First-principles data

PET-OMat-S (machine-learned potential) run on Sn2STe in R-3m finished: formation energy per atom = -0.34 eV atom⁻¹
PBE run on CsKAgInCl6 in F-43m (remark: doubtful: it includes the strain energy of another functional's geometry) finished: formation energy per atom = -1.38 eV atom⁻¹
PET-OMat-S (machine-learned potential) run on SbTaSe4 in Cm (remark: doubtful: it includes the strain energy of another functional's geometry) finished: formation energy per atom = -0.35 eV atom⁻¹
PET-MAD-S 1.6 (machine-learned potential) run on orthorhombic La3Pt3In2Ga in Amm2, no. 38 finished: formation energy per atom = -1.11 eV atom⁻¹
r²SCAN+D3(BJ) run on hexagonal ordered GaTe0.5Se0.5 in P6_3mc, no. 186, 2D form, 1-layer slab finished: formation energy per atom = -0.46 eV atom⁻¹
r2SCAN run on B-ditantalum pentoxide finished: formation energy per atom = -3.11 eV atom⁻¹; vs expt.: Ta2O5 (β): formation enthalpy = -489 kcal/mol (powder, 298.15 K, combustion bomb calorimetry)
LDA run on orthorhombic ordered Sn0.125Ge0.25Si0.625 in Amm2, no. 38 finished: formation energy per atom = 0.07 eV atom⁻¹
AM05 run on cubic PbGe in F-43m, no. 216 (remark: doubtful: it includes the strain energy of another functional's geometry) finished: formation energy per atom = 0.28 eV atom⁻¹